Computed values

| crystal | system | method | remark | result |
|---|---|---|---|---|
| InGaZnO4 in the amorphous phase | O atom (neighbours Zn at 1.91 Å (which has 4 O), Ga at 1.93 Å (5 O), In at 2.06 Å (5 O); 3.18 Å from the defect) at an O vacancy with one H 2.3 Å away (charge -1; as H on metal; the missing O was bonded to 3 In and 1 Ga; the metals nearest to the vacant site are In at 1.9 Å, In at 1.9 Å, Ga at 2.1 Å, In at 2.6 Å and Ga at 3.6 Å) | DFT-r2SCAN | such values missed their lab check; a learned potential made the glass; it may ionize in a larger cell; metals trap two of the electrons, and in HSE06 such forms are almost never as stable as charge +1 | ¹⁷O QCC (C_Q) 6.01 MHz; quadrupolar asymmetry parameter η_Q 0.73 |
| amorphous mixed oxide of indium, gallium and zinc in the atomic proportions 3:2:1 | O atom (bonded to 1 In, 1 Ga and 1 Zn; to 2 Ga and 1 Zn without the defect; 2.89 Å from the defect) at an O vacancy with one H 2.3 Å away (charge -1; as H on metal; the missing O was bonded to 2 In and 2 Ga; the metals nearest to the vacant site are In at 1.8 Å, Ga at 2.2 Å, In at 2.4 Å, Ga at 2.4 Å and In at 2.8 Å) | LAK on r2SCAN geometries | such values missed their lab check; a learned potential made the glass; metals trap two of the electrons, and in HSE06 such forms are almost never as stable as charge +1 | ¹⁷O QCC (C_Q) 4.17 MHz |
| indium gallium oxide (amorphous, 1 In per 5 Ga) | O atom (bonded to 3 In and 1 Ga at 1.85 to 2.26 Å), quenched structure 3, no defects | DFT-r2SCAN | such values missed their lab check; a learned potential made the glass | ¹⁷O QCC (C_Q) -1.68 MHz; quadrupolar asymmetry parameter η_Q 0.53 |
| amorphous mixed oxide of indium, gallium and zinc in the atomic proportions 2:3:1 | O atom (bonded to 1 In, 1 Ga and 2 Zn; 3.26 Å from the defect) at an O vacancy (charge 0; the missing O was bonded to 1 In, 1 Ga and 1 Zn; nearest metals In at 1.8 Å, Ga at 2.0 Å, Zn at 2.2 Å, In at 3.3 Å and In at 3.5 Å) | DFT-r2SCAN | such values missed their lab check; a learned potential made the glass; includes a lasting rearrangement of the glass | ¹⁷O QCC (C_Q) -2.88 MHz; quadrupolar asymmetry parameter η_Q 0.74 |
| amorphous In-Ga oxide (In:Ga = 2:1) | O atom (bonded to 4 In; 3.65 Å from the defect) at interstitial H (charge +1; as a hydroxyl; nearest metals In at 2.5 Å, In at 2.5 Å, In at 2.8 Å, In at 3.0 Å and In at 3.1 Å) | LAK on r2SCAN geometries | such values missed their lab check; a learned potential made the glass | ¹⁷O QCC (C_Q) 1.80 MHz |
| gallium zinc oxide (amorphous, 2 Ga per 1 Zn) | O atom (bonded to 3 Ga; 3.64 Å from the defect) (the lower in coupling of 2 such) at interstitial H (charge +1; as a hydroxyl; nearest metals Ga at 2.3 Å, Ga at 2.4 Å, Ga at 2.6 Å, Ga at 3.3 Å and Ga at 3.3 Å) | LAK on r2SCAN geometries | such values missed their lab check; a learned potential made the glass; the sign means little, as η is near 1 | ¹⁷O QCC (C_Q) 3.95 MHz |
| indium zinc oxide (amorphous, 2 In per 1 Zn) | O atom (bonded to 3 In; 3.89 Å from the defect) at an O vacancy holding one H (charge +1; as H on metal; the missing O was bonded to 3 In; nearest metals In at 2.0 Å, In at 2.3 Å, In at 3.4 Å, In at 3.6 Å and In at 3.8 Å) | LAK on r2SCAN geometries | such values missed their lab check; a learned potential made the glass | ¹⁷O QCC (C_Q) 2.83 MHz |
| amorphous In-Zn oxide (In:Zn = 1:5) | O atom (bonded to 4 Zn; 3.19 Å from the defect) at interstitial H (charge -1; as a hydroxyl; nearest metals Zn at 2.4 Å, Zn at 2.6 Å, Zn at 2.7 Å, Zn at 2.9 Å and Zn at 3.0 Å) | DFT-r2SCAN | such values missed their lab check; a learned potential made the glass; it may ionize in a larger cell; metals trap two of the electrons, and in HSE06 such forms are almost never as stable as charge +1 | ¹⁷O QCC (C_Q) 1.78 MHz; quadrupolar asymmetry parameter η_Q 0.69 |
| indium zinc oxide (amorphous, 5 In per 1 Zn) | O atom (bonded to 3 In and 1 Zn; to 3 In without the defect; 2.89 Å from the defect) at interstitial H (charge -1; as a hydroxyl; nearest metals In at 2.7 Å, In at 2.7 Å, In at 2.9 Å, In at 3.3 Å and In at 3.3 Å) | LAK on r2SCAN geometries | such values missed their lab check; a learned potential made the glass; metals trap two of the electrons, and in HSE06 such forms are almost never as stable as charge +1; includes a lasting rearrangement of the glass | ¹⁷O QCC (C_Q) -3.25 MHz |
| gallium zinc oxide (amorphous, 1 Ga per 5 Zn) | O atom (bonded to 1 Ga and 3 Zn; 2.80 Å from the defect) at an O vacancy holding one H (charge +1; as H on metal; the missing O was bonded to 1 Ga and 3 Zn; nearest metals Ga at 1.7 Å, Zn at 2.0 Å, Zn at 2.3 Å, Zn at 2.4 Å and Zn at 3.4 Å) | DFT-r2SCAN | such values missed their lab check; a learned potential made the glass | ¹⁷O QCC (C_Q) 1.87 MHz; quadrupolar asymmetry parameter η_Q 0.65 |
| gallium zinc oxide (amorphous, 1 Ga per 2 Zn) | O atom (bonded to 4 Zn at 1.92 to 2.16 Å), quenched structure 3, no defects | DFT-r2SCAN | such values missed their lab check; a learned potential made the glass | ¹⁷O QCC (C_Q) -1.30 MHz; quadrupolar asymmetry parameter η_Q 0.39 |
| indium gallium oxide (amorphous, 3 In per 1 Ga) | O atom (neighbours In at 2.05 Å (which has 4 O), In at 2.12 Å (6 O), In at 2.15 Å (6 O); 2.65 Å from the defect) at interstitial H (charge -1; as H on metal; nearest metals In at 2.0 Å, In at 2.1 Å, In at 2.1 Å, In at 2.4 Å and In at 4.0 Å) | LAK on r2SCAN geometries | such values missed their lab check; a learned potential made the glass; usually not the lowest form at this charge | ¹⁷O QCC (C_Q) -1.31 MHz; quadrupolar asymmetry parameter η_Q 0.60 |
| gallium zinc oxide (amorphous, 1 Ga per 1 Zn) | O atom (bonded to 2 Ga and 1 Zn; 3.01 Å from the defect) at interstitial H (charge -1; as a hydroxyl; nearest metals Zn at 2.5 Å, Ga at 2.5 Å, Zn at 2.5 Å, Ga at 2.6 Å and Ga at 3.0 Å) | HSE06 on r2SCAN geometries | such values missed their lab check; a learned potential made the glass; metals trap two of the electrons; includes a lasting rearrangement of the glass | ¹⁷O QCC (C_Q) 6.22 MHz |
| In2O3 in the amorphous phase | O atom (bonded to 4 In at 2.19 Å), quenched structure 7, no defects | HSE06 on r2SCAN geometries | such values missed their lab check; a learned potential made the glass | ¹⁷O QCC (C_Q) 2.36 MHz |
| amorphous mixed oxide of indium, gallium and zinc in the atomic proportions 1:4:1 | O atom (bonded to 3 Ga; 2.74 Å from the defect) at an O vacancy (charge 0; the missing O was bonded to 1 In and 2 Ga; nearest metals In at 1.2 Å, Ga at 1.6 Å, Ga at 3.2 Å, Ga at 3.3 Å and Ga at 3.4 Å) | HSE06 on r2SCAN geometries | such values missed their lab check; a learned potential made the glass; includes a lasting rearrangement of the glass | ¹⁷O QCC (C_Q) 6.09 MHz |
| amorphous Ga-Zn oxide (Ga:Zn = 5:1) | O atom (bonded to 3 Ga at 1.86 to 1.97 Å), defect-free, quenched sample 4 | HSE06 on r2SCAN geometries | such values missed their lab check; a learned potential made the glass | ¹⁷O QCC (C_Q) 5.25 MHz |
| indium zinc oxide (amorphous, 1 In per 2 Zn) | O atom (bonded to 2 In and 1 Zn at 1.93 to 2.12 Å), quenched structure 7, no defects | DFT-r2SCAN | such values missed their lab check; a learned potential made the glass; the sign means little, as η is near 1 | ¹⁷O QCC (C_Q) 5.19 MHz; quadrupolar asymmetry parameter η_Q 0.95 |
| amorphous mixed oxide of indium, gallium and zinc in the atomic proportions 2:1:3 | O atom (bonded to 1 Ga and 3 Zn; 3.84 Å from the defect) at interstitial H (charge +1; as a hydroxyl; nearest metals Zn at 2.6 Å, Ga at 2.8 Å, In at 2.8 Å, In at 2.8 Å and Ga at 2.9 Å) | HSE06 on r2SCAN geometries | such values missed their lab check; a learned potential made the glass; includes a lasting rearrangement of the glass | ¹⁷O QCC (C_Q) -3.88 MHz |
| amorphous In-Ga-Zn oxide (In:Ga:Zn = 1:2:1) | O atom (bonded to 2 Ga and 2 Zn; 3.98 Å from the defect) at an O vacancy holding one H (charge -1; as H on metal; the missing O was bonded to 1 In, 1 Ga and 1 Zn; nearest metals Ga at 1.8 Å, Zn at 2.1 Å, In at 2.6 Å, Zn at 3.0 Å and Ga at 3.2 Å) | DFT-r2SCAN | such values missed their lab check; a learned potential made the glass; it may ionize in a larger cell; metals trap two of the electrons, and in HSE06 such forms are almost never as stable as charge +1 | ¹⁷O QCC (C_Q) -1.77 MHz; quadrupolar asymmetry parameter η_Q 0.47 |
| amorphous mixed oxide of indium, gallium and zinc in the atomic proportions 10:1:1 | O atom (bonded to 3 In at 2.07 to 2.13 Å), quenched structure 7, no defects | DFT-r2SCAN | such values missed their lab check; a learned potential made the glass | ¹⁷O QCC (C_Q) 3.22 MHz; quadrupolar asymmetry parameter η_Q 0.20 |
| amorphous Ga2O3 | O atom (neighbours Ga at 1.87 Å (which has 4 O), Ga at 1.94 Å (6 O), Ga at 1.94 Å (3 O); 2.71 Å from the defect) at interstitial H (charge -1; as H on metal; nearest metals Ga at 1.5 Å, Ga at 2.6 Å, Ga at 3.4 Å, Ga at 3.4 Å and Ga at 3.5 Å) | DFT-r2SCAN | such values missed their lab check; a learned potential made the glass; usually not the lowest form at this charge | ¹⁷O QCC (C_Q) 6.43 MHz; quadrupolar asymmetry parameter η_Q 0.35 |
| amorphous mixed oxide of indium, gallium and zinc in the atomic proportions 1:1:2 | O atom (bonded to 1 In, 1 Ga and 1 Zn; 3.48 Å from the defect) at an O vacancy holding one H (charge -1; as H on metal; the missing O was bonded to 2 Ga and 1 Zn; nearest metals Ga at 1.5 Å, Ga at 1.7 Å, Zn at 2.1 Å, Zn at 3.2 Å and Zn at 3.4 Å) | DFT-r2SCAN | such values missed their lab check; a learned potential made the glass; metals trap two of the electrons, and in HSE06 such forms are almost never as stable as charge +1 | ¹⁷O QCC (C_Q) 4.53 MHz; quadrupolar asymmetry parameter η_Q 0.49 |
| amorphous mixed oxide of indium, gallium and zinc in the atomic proportions 1:3:6 | O atom (bonded to 1 In and 3 Zn; 3.81 Å from the defect) at interstitial H (charge -1; as a hydroxyl; nearest metals Zn at 2.6 Å, Zn at 2.6 Å, Zn at 2.6 Å, Ga at 2.7 Å and Zn at 2.7 Å) | HSE06 on r2SCAN geometries | such values missed their lab check; a learned potential made the glass; metals trap two of the electrons, and in HSE06 such forms are almost never as stable as charge +1; includes a lasting rearrangement of the glass; the sign means little, as η is near 1 | ¹⁷O QCC (C_Q) 1.46 MHz |
| indium gallium oxide (amorphous, 1 In per 2 Ga) | O atom (bonded to 3 In and 1 Ga at 1.87 to 2.47 Å), quenched structure 5, no defects | HSE06 on r2SCAN geometries | such values missed their lab check; a learned potential made the glass | ¹⁷O QCC (C_Q) 2.47 MHz |
| indium zinc oxide (amorphous, 1 In per 1 Zn) | O atom (bonded to 2 In and 2 Zn at 2.00 to 2.24 Å), quenched structure 6, no defects | HSE06 on r2SCAN geometries | such values missed their lab check; a learned potential made the glass; the sign means little, as η is near 1 | ¹⁷O QCC (C_Q) -2.41 MHz |
| indium gallium oxide (amorphous, 1 In per 1 Ga) | O atom (bonded to 1 In and 2 Ga; 2.85 Å from the defect) at an O vacancy (charge 0; the missing O was bonded to 3 In and 1 Ga; nearest metals Ga at 1.6 Å, In at 2.1 Å, In at 2.3 Å, In at 2.6 Å and In at 3.2 Å) | HSE06 on r2SCAN geometries | such values missed their lab check; a learned potential made the glass | ¹⁷O QCC (C_Q) 4.80 MHz |
| amorphous mixed oxide of indium, gallium and zinc in the atomic proportions 4:2:3 | O atom (bonded to 2 In, 1 Ga and 1 Zn; 3.65 Å from the defect) at an O vacancy holding one H (charge -1; as H on metal; the missing O was bonded to 1 In, 1 Ga and 2 Zn; nearest metals Zn at 1.6 Å, Ga at 1.7 Å, Zn at 2.0 Å, In at 2.6 Å and Zn at 3.2 Å) | HSE06 on r2SCAN geometries | such values missed their lab check; a learned potential made the glass; it may ionize in a larger cell; metals trap two of the electrons, and in HSE06 such forms are almost never as stable as charge +1 | ¹⁷O QCC (C_Q) -2.72 MHz |